Computed values

We ran r2SCAN+rVV10 on Cd substituting for W (Cd(W)) in 2H-WS₂ (space group P6₃/mmc, #194) (remark: the spin is unsure) and found that its unpaired electrons (charge -1) is 1 and its local moment on the Cd atom (charge -1, in its PAW sphere) is 0.01 μB.
We ran r2SCAN on r2SCAN+rVV10 geometries on an Al atom (in C4H10Al; bonded to 2 C, and to 2 O of the surface) of reacted AlEt3 (split into C4H10Al (on O) and C2H5 (on Ga)) on pristine surface of amorphous InGaZnO₄ (surface concentration Γ = 0.86 nm⁻²) (remark: one small patch, and a learned potential made the glass; other products may be lower) and found that its Bader charge of Al (ground state) is 2.35 e, its Bader charge of Al (with the core hole, counting its charge) is 2.55 e and its adsorbate's gain of Bader electrons with the core hole (which overstates the charge transfer) is 0.26.